According to r2SCAN, (111) cleavage with Pt replacing Cu atoms at the fracture plane in Cu (Fm-3m) (4.52 Pt per nm² or 1 per 4 primitive cells of the plane, neutral cell, cut between atomic planes 2.06 Å apart, with Pt on the relaxed surface after cleaving) has a Bader charge of Pt of -0.70 e, a shortest Pt-Cu distance of 2.527 Å and a height of Pt above the outermost host atom of -0.02 Å.
At the r2SCAN level, substitutional Pt (Pt_Ag) in Ag (Fm-3m) (108-site supercell) shows a Bader charge of Pt of -0.52 e, a shortest Pt-Ag distance of 2.88 Å, a displacement of Pt off the lattice site of 0.00 Å, a coordination number of Pt of 12, a relaxation volume of -3.6 Å³ and an isotropic value of the elastic dipole tensor of -2.3 eV.